Computed values

[r²SCAN] Si-I, germanium substitutional next to interstitial iron, net spin moment: 3 μB for charge +1, 2 μB for charge 0 (remark: the pair isn't bound at some charges; from an extrapolated curve; such barriers missed their lab check, and real ones can be far lower): classical electron-capture energy barrier from the crossing of the configuration-coordinate curves, initial charge +1 = 1.03 eV, ΔEb for hole capture, q = 0 (classical, from potential energy curves along the configuration coordinate) = 0.03 eV
[r²SCAN] 4H-SiC, carbon antisite on the silicon site next to fluorine on the carbon site, Si_h–C_k site pair, total magnetization 1 μ_B (q = +2) and 0 μ_B (q = +1) (remark: may be a broken-symmetry spin state; one vibration describes it poorly; such barriers missed their lab check, and real ones can be far lower): ΔEb for hole capture, q = +1 (classical, from potential energy curves along the configuration coordinate) = 1.41 eV, Marcus hole-capture barrier, q = +1 = 0.51 eV
[HISS] ZrHfO4 (Pc, No. 7), scandium on the hafnium site next to interstitial hydrogen, net spin moment: 0 μB for charge 0, 1 μB for charge -1 (remark: one charge is never the lowest (negative U); from an extrapolated curve; such barriers missed their lab check, and real ones can be far lower): classical electron-capture energy barrier from the crossing of the configuration-coordinate curves, initial charge 0 = 0.12 eV, activation barrier for capture of an electron at charge 0, Marcus model = 0.13 eV
[HSE06] α-quartz SiO2, germanium on the silicon site next to an oxygen vacancy, N↑ − N↓ equivalent to 1 μB at q = +1 and 0 μB at q = 0, higher-lying local minimum at q = +1 (remark: one charge is never the lowest (negative U); the carrier changes its orbital on the way; from an extrapolated curve; such barriers missed their lab check, and real ones can be far lower): ΔEb for hole capture, q = 0 (classical, from potential energy curves along the configuration coordinate) = 0.04 eV